HSE run on AlCo2NiPt2, (110) slab, about 8 Å thick finished: DOS within ~0.2 eV of EF = 0.280 states/eV per atom, spin polarization near EF = -17.78 %, maximum atom-resolved spin moment = 2.522 μ_B
GGA-PBEsol run on Cl2Fr4O, (100) slab, about 14 Å thick (on the ordered crystal's own axes), with Cs for the outermost Fr finished: computed min. direct gap = 0.448 eV